Simulation summary

RbIBr2 in R-3m, +2.4% uniaxial strain along [0001] / r2SCAN / hole conductivity effective mass (directional harmonic mean): 2.151 mₑ / strain energy per atom: 0.787 meV per atom / tension-positive uniaxial stress: 0.191 GPa
Cd3Be5S4Se4 in P3m1, at 12 GPa / r2SCAN / theoretical smallest direct gap: 0.918 eV